Formula  System  Theory  Remark  Ea,app (from the gas-phase reactant) [eV]
reaction Rh(C2H4)2(acac)* → Rh(C2H4)2* + acac* on Rh(111) precovered with 15.9 Zn per nm²  1.57 nm² cell, acac: acetylacetonate  RPBE//rev-vdW-DF2  DFT didn't follow the whole path  2.28
conversion of adsorbed CH3CH(CH3)OH to adsorbed CH3CH(CH2)OH plus adsorbed hydrogen on Ir(111) covered beforehand by 1.9 hfac per nm²  1.61 nm² cell, hfac: hexafluoroacetylacetonate  RPBE//rev-vdW-DF2  any barrier to entering the layer is left out  1.51